Relaxed structures from a DFT study of a Si vacancy near the interface of Si3N4 on Si(001)

They can include metastable forms and reference structures, such as a clean host or a free molecule. Learned potentials proposed many of the starting structures, and made any amorphous part.

A periodic cell (H18N72Si162, charge +1, net moment 1 μB), relaxed in HSE06:
252
Lattice="11.5491 0 0 0 11.5491 0 0.5542 0.4135 28.1478" pbc="T T T"
Si 6.55 8.933 0.032
N 6.866 3.525 0.051
N 11.413 5 0.113
N 6.536 10.621 0.125
H 0.086 5.977 0.254
N 4.039 3.937 0.469
N 4.145 0.21 0.573
Si 9.699 0.441 0.807
Si 9.923 4.54 0.979
Si 9.71 8.465 0.962
Si 2.486 3.456 1.149
Si 5.637 3.794 1.224
Si 2.539 11.512 1.241
Si 2.813 7.712 1.368
Si 5.627 11.395 1.417
Si 5.208 7.821 1.566
Si 9.954 2.353 2.224
Si 2.124 5.649 2.373
Si 9.766 6.377 2.377
Si 5.876 5.796 2.535
Si 9.622 10.189 2.495
Si 5.975 1.901 2.587
Si 2.161 9.631 2.603
Si 2.261 1.798 2.712
Si 5.697 9.662 2.953
Si 8.023 2.144 3.735
Si 0.173 6.04 3.72
Si 0.189 2.134 3.797
Si 7.872 6.036 3.787
Si 0.088 9.866 3.788
Si 3.959 5.761 3.925
Si 7.814 9.829 3.969
Si 4.133 1.914 4.076
Si 3.824 9.712 4.262
Si 0.165 4.092 5.127
Si 7.918 4.061 5.13
Si 0.148 0.211 5.209
Si 7.881 0.254 5.24
Si 0.151 7.909 5.169
Si 4.032 3.909 5.332
Si 7.845 7.867 5.266
Si 3.928 7.676 5.382
Si 3.987 0.109 5.526
Si 9.813 4.039 6.538
Si 9.794 0.167 6.62
Si 2.038 4.01 6.588
Si 6.014 4.013 6.581
Si 5.936 7.82 6.645
Si 9.797 7.836 6.591
Si 1.985 0.188 6.716
Si 6.004 0.173 6.706
Si 1.975 7.807 6.676
Si 9.79 2.134 7.942
Si 2.006 2.14 8.019
Si 5.965 2.132 8.004
Si 1.98 5.875 8.033
Si 5.954 5.9 7.997
Si 9.791 5.917 7.976
Si 2.052 9.755 8.009
Si 5.983 9.754 8.012
Si 9.799 9.759 7.978
Si 3.987 2.147 9.305
Si 7.896 2.153 9.349
Si 3.974 5.947 9.292
Si 4.019 9.76 9.319
Si 11.649 2.128 9.393
Si 7.88 5.919 9.361
Si 7.905 9.741 9.396
Si 11.694 9.699 9.392
Si 11.624 5.813 9.46
Si 4.039 0.176 10.594
Si 7.914 0.221 10.674
Si 11.74 0.162 10.661
Si 3.92 4.068 10.675
Si 4.005 7.833 10.706
Si 7.831 4.037 10.789
Si 7.861 7.805 10.766
Si 11.713 7.764 10.777
Si 11.539 3.91 10.945
Si 5.954 0.24 11.947
Si 5.827 4.106 12.036
Si 9.849 11.556 12.004
Si 2.142 11.719 11.96
Si 2.05 4.064 12.115
Si 9.786 7.706 12.117
Si 2.116 7.804 12.131
Si 5.904 7.828 12.111
Si 9.554 3.817 12.426
Si 2.223 2.081 13.319
Si 5.947 2.168 13.303
Si 2.088 9.83 13.335
Si 5.991 9.874 13.272
Si 9.808 9.686 13.396
Si 2.128 5.918 13.615
Si 5.863 5.921 13.57
Si 9.757 5.864 13.648
Si 8.124 2.277 14.207
Si 0.301 1.97 14.593
Si 4.065 10.015 14.565
Si 11.733 9.741 14.724
Si 7.868 9.794 14.68
Si 4.085 2.205 14.806
Si 7.782 5.893 14.952
Si 11.75 5.918 14.989
Si 4.016 5.93 15.122
Si 7.963 0.365 15.71
Si 7.899 3.756 16.015
Si 11.71 3.772 16.046
Si 4.128 8.226 15.978
Si 11.638 11.705 16.002
Si 4.048 0.282 16.101
Si 7.776 7.918 16.149
Si 11.845 7.96 16.263
Si 4.014 3.825 16.564
H 9.638 9.821 17.103
Si 9.695 0.701 17.247
Si 9.808 3.161 17.263
Si 9.751 8.332 17.304
Si 6.114 11.789 17.275
Si 5.929 8.585 17.443
Si 2.363 8.688 17.389
Si 2.035 11.796 17.388
Si 6.203 3.228 17.61
Si 1.831 3.296 17.716
N 6.238 10.221 18.025
N 2.109 10.258 18.237
N 6.329 1.578 18.405
N 1.649 1.639 18.451
N 2.78 7.442 18.531
N 9.826 4 18.844
N 5.64 7.508 18.774
H 6.963 10.187 18.75
N 6.679 4.34 18.903
N 1.351 4.516 18.909
H 11.595 7.196 18.867
H 6.463 7.016 19.1
N 4.04 5.123 19.4
Si 4.187 6.862 19.406
N 11.144 9.893 19.411
Si 9.94 11.153 19.371
Si 1.365 7.339 19.519
Si 8.246 4.074 19.647
Si 9.837 8.719 19.611
Si 11.348 4.246 19.742
Si 1.253 10.155 19.78
Si 0.801 1.368 20.028
Si 5.392 4.314 20.149
N 8.771 10.082 20.105
N 10.688 0.882 20.159
Si 6.434 1.703 20.186
Si 2.494 4.901 20.233
H 10.071 1.656 20.376
N 1.644 8.733 20.529
N 7.842 2.632 20.586
N 0.524 2.925 20.636
N 5.12 2.714 20.659
N 1.75 6.33 20.789
N 1.606 11.54 20.788
H 4.01 10.253 20.875
N 9.308 7.768 20.974
H 6.153 8.725 20.994
N 8.412 5.054 21.062
N 4.156 7.169 21.178
N 10.962 5.06 21.25
N 6.007 0.58 21.478
Si 2.578 7.718 21.52
N 5.793 5.107 21.629
H 6.548 5.777 21.598
Si 8.368 9.23 21.593
Si 9.612 6.154 21.676
N 6.643 9.249 21.714
N 3.109 4.375 21.781
N 4.007 10.415 21.881
Si 11.261 3.48 22.027
Si 8.323 3.592 21.971
Si 4.901 1.807 22.131
Si 4.298 5.697 22.194
Si 2.668 11.486 22.222
N 3.186 1.587 22.332
Si 5.719 10.594 22.281
N 9.797 2.761 22.352
H 11.601 8.751 22.492
Si 2.517 3.114 22.812
H 11.025 11.563 22.809
N 11.309 7.95 23.038
N 2.408 8.082 23.103
N 0.835 3.047 23.199
N 8.981 9.543 23.221
N 9.286 6.419 23.406
N 8.016 3.808 23.679
N 5.446 2.028 23.8
Si 9.821 8.083 23.822
N 2.096 10.851 23.79
N 10.892 11.526 23.817
N 8.231 0.945 23.861
Si 9.121 2.411 23.883
N 4.231 5.935 23.9
Si 1.11 7.426 23.931
N 6.066 10.822 23.993
N 1.374 5.787 24.095
H 4.429 7.931 24.232
Si 9.231 11.08 24.184
Si 2.665 9.258 24.3
Si 6.594 0.88 24.442
N 3.088 3.52 24.357
H 0.619 5.274 24.539
Si 8.398 5.32 24.47
Si 2.841 5.193 24.74
N 4.297 8.832 24.677
Si 12.004 2.753 24.828
Si 0.802 11.547 24.772
N 7.046 6.285 24.885
N 10.296 2.527 25.046
Si 5.496 5.629 25.013
Si 4.467 2.782 25.058
N 1.4 8.447 25.309
Si 5.56 9.77 25.277
N 1.3 1.489 25.53
N 10.096 8.402 25.544
N 5.233 4.128 25.782
N 11.955 4.086 25.9
N 8.8 10.829 25.856
N 9.113 4.878 26.006
N 11.893 10.721 26.145
N 6.574 0.997 26.186
Si 10.313 3.721 26.24
Si 11.658 9.046 26.249
N 3.927 1.719 26.308
N 6.98 8.828 26.282
Si 6.77 7.061 26.44
Si 8.816 9.218 26.353
N 2.82 5.322 26.482
N 4.753 10.569 26.517
N 5.194 6.503 26.559
Si 2.311 1.71 26.942
Si 5.036 0.621 26.999
H 4.033 10.028 26.973
Si 7.992 11.924 27.038
Si 4.445 5.047 27.066
Si 1.425 4.562 27.162
H 10.251 3.231 27.619
Si 8.582 5.073 27.677
N 7.785 6.573 27.693
Si 11.99 11.073 27.824
N 9.021 1.307 27.915
N 2.07 3.174 27.943
N 11.59 9.252 28.017
N 2.027 11.881 28.002
H 7.758 2.971 28.145
H 8.382 7.304 28.067
H 2.979 8.303 28.088
N 8.834 8.99 28.061

A periodic cell (H18N72Si162), relaxed in HSE06:
252
Lattice="11.5491 0 0 0 11.5491 0 0.5542 0.4135 28.1478" pbc="T T T"
H 7.204 2.561 0.002
Si 6.551 8.933 0.033
N 6.869 3.529 0.052
N 11.417 4.999 0.113
N 6.536 10.622 0.123
H 0.102 5.972 0.266
N 4.043 3.943 0.467
N 4.148 0.211 0.571
Si 9.701 0.442 0.811
Si 9.926 4.544 0.983
Si 9.712 8.465 0.964
Si 2.491 3.462 1.153
Si 5.641 3.802 1.228
Si 2.543 11.518 1.244
Si 2.823 7.721 1.389
Si 5.631 11.4 1.417
Si 5.218 7.828 1.58
Si 9.959 2.357 2.23
Si 2.139 5.66 2.399
Si 9.775 6.379 2.386
Si 5.886 5.802 2.548
Si 9.629 10.191 2.499
Si 5.981 1.909 2.592
Si 2.17 9.645 2.618
Si 2.27 1.805 2.72
Si 5.707 9.674 2.961
Si 8.029 2.152 3.746
Si 0.182 6.053 3.738
Si 0.197 2.145 3.806
Si 7.884 6.044 3.803
Si 0.095 9.879 3.8
Si 3.981 5.776 3.954
Si 7.824 9.842 3.982
Si 4.143 1.926 4.089
Si 3.837 9.73 4.277
Si 0.177 4.101 5.144
Si 7.933 4.069 5.148
Si 0.158 0.225 5.225
Si 0.161 7.927 5.188
Si 7.895 0.266 5.258
Si 7.859 7.879 5.282
Si 4.052 3.917 5.357
Si 3.952 7.703 5.412
Si 4.003 0.125 5.546
Si 9.807 0.185 6.645
Si 2.052 4.02 6.608
Si 6.036 4.023 6.611
Si 9.826 4.048 6.56
Si 9.807 7.86 6.616
Si 1.998 0.202 6.733
Si 6.022 0.191 6.731
Si 1.99 7.826 6.694
Si 5.964 7.859 6.683
Si 6 2.141 8.044
Si 9.807 2.149 7.976
Si 2.016 2.151 8.043
Si 1.979 5.889 8.048
Si 5.959 5.925 8.011
Si 9.795 5.934 7.991
Si 2.073 9.771 8.03
Si 9.82 9.782 8.012
Si 6.048 9.796 8.073
Si 4.005 2.154 9.32
Si 3.972 5.956 9.306
Si 4.053 9.774 9.332
Si 11.665 2.122 9.432
Si 7.928 2.172 9.41
Si 7.879 5.971 9.371
Si 11.721 9.721 9.416
Si 11.622 5.818 9.481
Si 7.974 9.85 9.498
Si 4.114 0.184 10.607
Si 3.894 4.074 10.69
Si 4.017 7.843 10.719
Si 0.224 11.701 10.706
Si 7.808 4.095 10.791
Si 11.723 7.774 10.785
Si 7.884 7.855 10.782
Si 8.102 0.323 10.861
Si 11.503 3.915 10.973
Si 6.028 0.279 11.969
Si 5.801 4.128 12.038
Si 2.207 11.712 11.95
Si 2.022 4.029 12.134
Si 2.124 7.798 12.142
Si 9.802 7.775 12.137
Si 5.919 7.853 12.12
Si 10.105 0.313 12.349
Si 9.483 3.873 12.444
Si 2.14 2.036 13.349
Si 5.892 2.199 13.325
Si 2.097 9.824 13.342
Si 6.01 9.9 13.281
Si 9.859 9.756 13.402
Si 2.11 5.897 13.613
Si 5.855 5.94 13.574
Si 9.744 5.914 13.644
Si 8.066 2.351 14.2
Si 11.561 1.736 14.293
Si 4.076 10.018 14.564
Si 7.898 9.82 14.673
Si 4.019 2.201 14.8
Si 11.751 9.685 14.759
Si 11.729 5.835 14.986
Si 7.773 5.919 14.959
Si 4.001 5.926 15.119
Si 7.953 0.398 15.688
Si 11.641 3.597 15.901
Si 7.865 3.782 16.026
Si 4.122 8.223 15.973
Si 11.657 11.679 15.984
Si 4.037 0.28 16.103
Si 7.77 7.943 16.144
Si 11.848 7.886 16.268
Si 3.98 3.816 16.556
H 9.681 9.805 17.096
Si 9.695 0.682 17.224
Si 9.778 3.135 17.238
Si 9.755 8.314 17.293
Si 6.106 11.795 17.261
Si 5.92 8.591 17.44
Si 2.35 8.672 17.38
Si 2.014 11.779 17.372
Si 6.174 3.234 17.601
Si 1.778 3.263 17.653
N 6.229 10.229 18.021
N 2.101 10.239 18.233
N 1.635 1.622 18.445
N 6.314 1.581 18.4
N 2.778 7.433 18.529
H 6.967 10.193 18.732
N 9.819 3.985 18.825
N 5.635 7.51 18.776
N 6.666 4.338 18.902
N 1.327 4.498 18.863
H 11.579 7.182 18.868
H 6.46 7.016 19.095
N 4.033 5.114 19.392
Si 4.182 6.854 19.398
N 11.137 9.887 19.413
Si 9.933 11.149 19.354
Si 1.355 7.327 19.503
Si 8.239 4.065 19.63
Si 9.832 8.713 19.599
Si 11.337 4.234 19.717
Si 1.247 10.142 19.77
Si 0.796 1.359 20.011
Si 5.385 4.308 20.143
N 8.764 10.075 20.097
N 10.681 0.874 20.155
Si 6.426 1.699 20.173
Si 2.478 4.879 20.2
H 10.064 1.654 20.347
N 1.628 8.717 20.525
N 7.836 2.625 20.578
N 0.523 2.921 20.624
N 5.115 2.709 20.659
N 1.74 6.309 20.769
N 1.6 11.53 20.782
H 4.001 10.226 20.877
N 8.404 5.048 21.049
N 9.304 7.764 20.971
H 6.157 8.734 20.973
N 10.953 5.052 21.232
N 4.144 7.158 21.172
N 6.003 0.576 21.473
Si 2.562 7.697 21.508
N 5.784 5.099 21.626
H 6.533 5.776 21.592
Si 8.366 9.227 21.582
Si 9.604 6.147 21.661
N 6.64 9.244 21.709
N 3.095 4.366 21.764
N 4.003 10.408 21.879
Si 11.259 3.477 22.011
Si 8.318 3.587 21.958
Si 4.897 1.801 22.124
Si 4.283 5.686 22.181
Si 2.661 11.479 22.209
N 3.182 1.579 22.329
N 9.794 2.76 22.345
Si 5.716 10.591 22.273
H 11.597 8.733 22.47
Si 2.511 3.108 22.8
H 11.025 11.556 22.806
N 11.306 7.947 23.036
N 2.403 8.072 23.093
N 0.829 3.044 23.192
N 8.976 9.54 23.215
N 9.282 6.414 23.396
N 8.013 3.805 23.67
N 5.443 2.023 23.796
Si 9.816 8.079 23.813
N 2.093 10.846 23.783
N 10.89 11.523 23.814
N 8.23 0.942 23.857
Si 9.119 2.409 23.873
N 4.223 5.927 23.89
Si 1.106 7.422 23.927
N 6.064 10.819 23.988
N 1.367 5.782 24.094
H 4.429 7.93 24.22
Si 9.229 11.076 24.179
N 3.083 3.515 24.347
Si 2.662 9.253 24.286
Si 6.593 0.877 24.436
H 0.611 5.27 24.537
Si 8.394 5.316 24.46
Si 2.836 5.186 24.733
N 4.294 8.829 24.67
Si 12.002 2.75 24.821
Si 0.803 11.544 24.767
N 7.042 6.28 24.878
N 10.293 2.525 25.038
Si 5.49 5.627 25.003
Si 4.463 2.778 25.05
N 1.399 8.445 25.303
Si 5.556 9.768 25.27
N 1.298 1.488 25.527
N 10.094 8.4 25.538
N 5.23 4.125 25.775
N 11.953 4.079 25.901
N 8.8 10.827 25.852
N 9.111 4.876 25.999
N 11.896 10.719 26.142
N 6.574 0.995 26.182
Si 10.308 3.717 26.235
Si 11.658 9.044 26.245
N 3.926 1.717 26.304
N 6.978 8.826 26.279
Si 8.815 9.216 26.349
Si 6.767 7.059 26.432
N 2.819 5.317 26.476
N 5.191 6.501 26.55
N 4.752 10.567 26.513
Si 2.311 1.709 26.94
Si 5.037 0.62 26.997
H 4.032 10.027 26.971
Si 7.993 11.923 27.035
Si 4.444 5.044 27.061
Si 1.425 4.559 27.161
H 10.239 3.229 27.614
Si 8.585 5.075 27.673
N 7.784 6.573 27.684
Si 11.991 11.073 27.823
N 9.025 1.303 27.913
N 2.074 3.174 27.944
N 11.589 9.251 28.013
N 2.03 11.882 28.004
H 8.377 7.306 28.061
H 2.987 8.309 28.108
N 8.835 8.989 28.059

A periodic cell (H18N72Si162, charge -1, net moment 1 μB), relaxed in HSE06:
252
Lattice="11.5491 0 0 0 11.5491 0 0.5542 0.4135 28.1478" pbc="T T T"
H 7.204 2.561 0.002
Si 6.551 8.932 0.036
N 6.866 3.528 0.05
N 11.41 5 0.108
N 6.533 10.621 0.123
H 0.103 5.967 0.279
N 4.041 3.939 0.468
N 4.145 0.209 0.571
Si 9.698 0.439 0.816
Si 9.923 4.54 0.985
Si 9.711 8.463 0.966
Si 2.487 3.461 1.154
Si 5.639 3.797 1.23
Si 2.539 11.516 1.245
Si 2.817 7.716 1.383
Si 5.628 11.397 1.42
Si 5.213 7.822 1.577
Si 9.953 2.352 2.236
Si 2.129 5.652 2.389
Si 9.769 6.374 2.386
Si 5.88 5.796 2.548
Si 9.625 10.185 2.502
Si 5.975 1.904 2.595
Si 2.164 9.639 2.614
Si 2.262 1.802 2.718
Si 5.702 9.667 2.96
Si 0.175 6.04 3.736
Si 0.19 2.134 3.81
Si 8.022 2.144 3.751
Si 7.876 6.035 3.803
Si 0.09 9.868 3.803
Si 3.964 5.76 3.942
Si 7.818 9.832 3.984
Si 4.133 1.915 4.088
Si 3.829 9.716 4.275
Si 0.166 4.09 5.147
Si 0.149 0.213 5.229
Si 7.922 4.06 5.152
Si 0.152 7.91 5.187
Si 7.885 0.255 5.261
Si 7.848 7.867 5.284
Si 4.036 3.907 5.354
Si 3.93 7.68 5.398
Si 3.991 0.113 5.542
Si 9.797 0.17 6.648
Si 2.039 4.005 6.613
Si 6.018 4.009 6.608
Si 9.815 4.033 6.565
Si 9.799 7.84 6.614
Si 1.988 0.188 6.736
Si 6.007 0.175 6.729
Si 1.979 7.81 6.694
Si 5.936 7.827 6.665
Si 5.981 2.129 8.041
Si 9.793 2.134 7.981
Si 5.956 5.904 8.016
Si 9.792 5.917 7.998
Si 2.046 9.756 8.033
Si 5.998 9.758 8.041
Si 9.802 9.759 8.007
Si 1.999 2.136 8.051
Si 1.974 5.876 8.053
Si 3.99 2.144 9.325
Si 3.971 5.945 9.311
Si 4.022 9.768 9.335
Si 7.905 2.138 9.405
Si 11.649 2.104 9.442
Si 7.878 5.922 9.384
Si 11.698 9.725 9.426
Si 7.914 9.782 9.437
Si 11.623 5.804 9.489
Si 4.046 0.178 10.624
Si 3.91 4.066 10.699
Si 4.006 7.837 10.721
Si 11.681 11.694 10.738
Si 8.014 0.221 10.767
Si 7.849 4.048 10.821
Si 7.875 7.819 10.775
Si 11.709 7.768 10.785
Si 11.519 3.902 10.983
Si 5.986 0.258 11.947
Si 2.132 0.193 11.972
Si 5.827 4.104 12.042
Si 2.042 4.031 12.143
Si 9.792 7.748 12.144
Si 2.112 7.808 12.143
Si 5.913 7.84 12.119
Si 9.898 0.288 12.272
Si 9.544 3.806 12.492
Si 5.94 2.172 13.327
Si 2.081 9.839 13.339
Si 5.999 9.892 13.28
Si 2.151 2.065 13.397
Si 9.826 9.749 13.358
Si 2.115 5.91 13.616
Si 5.866 5.926 13.571
Si 9.763 5.887 13.643
Si 8.138 2.287 14.152
Si 11.573 1.932 14.341
Si 4.064 10.025 14.562
Si 7.894 9.805 14.669
Si 11.722 9.753 14.734
Si 4.064 2.201 14.79
Si 7.788 5.897 14.954
Si 11.745 5.878 15.005
Si 4.013 5.929 15.116
Si 7.969 0.384 15.689
Si 11.677 11.763 15.947
Si 7.898 3.744 15.991
Si 11.717 3.674 15.975
Si 4.127 8.23 15.971
Si 4.046 0.289 16.106
Si 7.775 7.928 16.138
Si 11.851 7.948 16.249
Si 4.008 3.815 16.553
H 9.653 9.82 17.119
Si 9.719 0.7 17.213
Si 9.815 3.159 17.235
Si 9.756 8.327 17.289
Si 6.12 11.793 17.256
Si 5.931 8.594 17.432
Si 2.357 8.691 17.38
Si 2.012 11.798 17.364
Si 6.203 3.236 17.589
Si 1.806 3.297 17.677
N 6.236 10.227 18.026
N 2.114 10.258 18.237
N 6.328 1.583 18.403
N 1.648 1.642 18.454
N 2.786 7.451 18.537
H 6.982 10.19 18.729
N 9.831 3.998 18.837
N 5.648 7.514 18.775
N 6.683 4.345 18.901
N 1.352 4.519 18.901
H 11.592 7.197 18.877
H 6.464 6.98 19.049
Si 9.946 11.158 19.339
N 4.046 5.132 19.408
Si 4.193 6.87 19.4
N 11.149 9.893 19.417
Si 1.367 7.343 19.513
Si 8.253 4.073 19.631
Si 9.844 8.719 19.595
Si 11.351 4.247 19.726
Si 1.258 10.156 19.768
Si 0.803 1.371 20.007
Si 5.4 4.318 20.139
N 8.777 10.083 20.095
N 10.691 0.876 20.16
Si 6.434 1.708 20.167
Si 2.493 4.903 20.218
H 10.073 1.662 20.323
N 1.641 8.737 20.535
N 7.842 2.634 20.583
N 0.522 2.925 20.631
N 5.123 2.721 20.66
N 1.754 6.332 20.787
N 1.606 11.542 20.787
H 4.003 10.234 20.879
N 9.316 7.773 20.976
H 6.174 8.757 20.956
N 8.412 5.056 21.054
N 10.963 5.062 21.245
N 4.16 7.174 21.181
N 6.009 0.586 21.475
Si 2.578 7.717 21.513
N 5.796 5.107 21.631
H 6.542 5.786 21.593
Si 8.377 9.238 21.576
Si 9.612 6.155 21.663
N 6.649 9.256 21.705
N 3.104 4.379 21.778
N 4.009 10.417 21.881
Si 11.261 3.483 22.013
Si 8.322 3.595 21.959
Si 4.904 1.813 22.122
Si 4.296 5.697 22.183
Si 2.665 11.489 22.207
N 3.189 1.589 22.333
Si 5.723 10.6 22.269
N 9.797 2.77 22.353
H 11.602 8.729 22.456
Si 2.515 3.116 22.802
H 11.026 11.568 22.806
N 11.313 7.957 23.041
N 2.411 8.083 23.1
N 0.833 3.051 23.195
N 8.98 9.548 23.217
N 9.285 6.422 23.401
N 8.014 3.812 23.675
N 5.447 2.03 23.799
Si 9.82 8.088 23.811
N 2.099 10.855 23.787
N 10.893 11.529 23.814
N 8.232 0.949 23.862
Si 9.121 2.417 23.876
N 4.23 5.934 23.896
Si 1.113 7.431 23.928
N 6.068 10.824 23.988
N 1.373 5.792 24.098
H 4.431 7.936 24.221
Si 9.232 11.081 24.179
Si 2.667 9.263 24.291
Si 6.595 0.882 24.437
N 3.085 3.52 24.352
H 0.616 5.278 24.535
Si 8.398 5.322 24.461
Si 2.841 5.193 24.735
N 4.299 8.833 24.676
Si 12.004 2.756 24.822
Si 0.804 11.548 24.767
N 7.045 6.284 24.883
N 10.295 2.529 25.042
Si 5.494 5.629 25.008
Si 4.465 2.782 25.052
N 1.403 8.452 25.308
Si 5.562 9.773 25.27
N 1.299 1.492 25.528
N 10.096 8.404 25.538
N 5.232 4.127 25.779
N 11.955 4.085 25.9
N 8.8 10.829 25.853
N 9.113 4.879 26.002
N 11.893 10.725 26.143
N 6.574 0.998 26.184
Si 10.312 3.721 26.237
Si 11.659 9.049 26.246
N 3.927 1.72 26.306
N 6.981 8.828 26.279
Si 6.77 7.061 26.436
Si 8.816 9.218 26.35
N 2.821 5.321 26.479
N 4.754 10.57 26.511
N 5.194 6.503 26.556
Si 2.311 1.711 26.941
Si 5.037 0.621 26.998
H 4.04 10.026 26.972
Si 7.992 11.923 27.037
Si 4.445 5.046 27.065
Si 1.425 4.562 27.161
H 10.245 3.228 27.614
Si 8.585 5.073 27.676
N 7.788 6.573 27.686
Si 11.989 11.076 27.825
N 9.024 1.302 27.915
N 2.073 3.175 27.941
N 11.588 9.254 28.013
N 2.029 11.882 28.001
H 8.38 7.304 28.066
H 2.983 8.307 28.102
N 8.836 8.99 28.059
